Calculated properties

Compound; System; Functional; Remark; Solution energy (taking up hexagonal La2O3 and giving off monoclinic ZrO2) [eV per La]
free-standing ZrO2 slab (parent phase: polar orthorhombic Pca21, orientation: (111), cation layers: 6); polarization along c, 1 OH⁻ added on the face P points toward and 1 H⁺ on the face it points away from, 2 La replacing Zr with 1 O vacancy per 46 Å² cell, dopants in the middle of the film; PBEsol on r²SCAN+rVV10 geometries; "not checked against measurements; the doped film is only metastable"; 0.272